Computed values

r2SCAN predicts that NaCa2PuS4 [P2/m] has a shortest Pu–S bond length of 2.79 Å, a shortest Ca–S bond length of 2.81 Å and a shortest Na–S bond length of 2.83 Å. r2SCAN gives Bi3O4Br [Pnna, No. 52] a shortest Bi–O bond length of 2.11 Å and a shortest Bi–Br bond length of 3.34 Å. r2SCAN predicts that RaBi2Nb2O9 [Fmm2] has a shortest Nb–O bond length of 1.86 Å, a shortest Bi–O bond length of 2.15 Å and a shortest Ra–O bond length of 2.79 Å. r2SCAN predicts that InMnZnS4 [Imma, No. 74] has a shortest Zn–S bond length of 2.36 Å, a shortest Mn–S bond length of 2.41 Å and a shortest In–S bond length of 2.59 Å. r2SCAN predicts that Pd3Co4 [I4/mmm, No. 139] has a nearest-neighbour Co–Co distance of 2.44 Å, a shortest Co–Pd bond length of 2.63 Å and a nearest-neighbour Pd–Pd distance of 2.64 Å. r2SCAN gives CuNa2KF6 [P21/c, No. 14] a shortest Cu–F bond length of 1.87 Å, a shortest Na–F bond length of 2.25 Å and a shortest K–F bond length of 2.43 Å. r2SCAN predicts that In4CaSrO8 [R3m, No. 160] has a shortest In–O bond length of 2.12 Å, a shortest Ca–O bond length of 2.27 Å and a shortest Sr–O bond length of 2.29 Å. r2SCAN predicts that InCa4Ge [C2/c, No. 15] has a shortest Ca–Ge bond length of 2.99 Å and a shortest Ca–In bond length of 3.28 Å. r2SCAN predicts that CeAl4C4 [I4/m] has a shortest Al–C bond length of 1.97 Å and a shortest Ce–C bond length of 2.74 Å. r2SCAN+U gives LaMgFeSnO6 [Pc] a shortest Fe–O bond length of 1.98 Å, a shortest Sn–O bond length of 2.04 Å, a shortest Mg–O bond length of 2.14 Å and a shortest La–O bond length of 2.33 Å. r2SCAN predicts that Cu5SrGe2 [Immm, No. 71] has a shortest Cu–Ge bond length of 2.34 Å, a nearest-neighbour Cu–Cu distance of 2.39 Å and a shortest Sr–Ge bond length of 3.12 Å. r2SCAN gives BaRhGa2 [Pmmn] a shortest Rh–Ga bond length of 2.54 Å and a shortest Ba–Ga bond length of 3.45 Å. r2SCAN predicts that Sc6RhZn3 [P21/m] has a shortest Sc–Rh bond length of 2.67 Å and a shortest Sc–Zn bond length of 2.75 Å. r2SCAN+rVV10 predicts that BAsSe4 [I-4, No. 82] has a shortest B–Se bond length of 2.05 Å and a shortest As–Se bond length of 2.37 Å. r2SCAN+rVV10 gives BiKGeS3 [P21/m, No. 11] a shortest Ge–S bond length of 2.30 Å, a shortest Bi–S bond length of 2.76 Å and a shortest K–S bond length of 3.21 Å. r2SCAN gives Ni2CuIn [Pmmn] a shortest Ni–Cu bond length of 2.50 Å and a shortest Ni–In bond length of 2.60 Å.